Calculated properties

1. rock-salt YN in Fm-3m, no. 225, uniaxial [001] strain of -1%: r2SCAN meta-GGA calculated energy gap 0.51 eV; vs experiment: unstrained YN (Fm-3m): band gap 1.5 eV
2. AlAg2Ti in Fm-3m, no. 225: DFT-LDA V/N 15.6 Å³ per atom
3. ordered Hf0.25Zr0.75S0.75Se1.25 in Cm, no. 8, under +1.5% shear between [010] and [100]: HSE06+D3 average nearest-neighbor distance ⟨dNN⟩ 2.597 angstrom, shortest S–X distance (X in the first shell) 2.536 angstrom, first-shell S bond distance (max.) 2.570 angstrom
4. AuIrMo in P21/m, no. 11: vdW-DF-C09 ΔHf 0.04 eV atom⁻¹
5. W3Ti3C4 in P3m1, no. 156: HSE06 hybrid DFT V/N 12.1 Å³ per atom
6. AlTi7N2 in Fm-3m, no. 225: MACE-MPA-0 (machine-learned potential) ΔHf -0.90 eV atom⁻¹
7. AlCdZr2 in P4/mmm, no. 123, fixed Zr2ZnAl cell: r2SCAN meta-GGA DOS near EF (about ±0.2 eV) 0.791 states/eV per atom, ⟨vF⟩ 3.541 10⁵ m/s, shear modulus (VRH average) 49.97 GPa, Hill-averaged Young's modulus 133.7 GPa, second-order elastic constant C11 158.4 GPa, second-order elastic constant C12 118.4 GPa
8. Mn2UGe2 in I4/mmm, no. 139, biaxially strained by +1.2% in the (001) plane: DFT (PBEsol) lattice parameter along the a axis 3.903 angstrom, c-axis length 10.51 angstrom, volumetric mass density 10.23 g/cc, average nearest-neighbor distance ⟨dNN⟩ 2.521 angstrom, shortest Mn–X distance (X in the first shell) 2.395 angstrom, first-shell Mn bond distance (max.) 2.395 angstrom; vs experiment: unstrained Mn2UGe2 (ThCr2Si2 type, I4/mmm): a = 3.993, c = 10.809 Å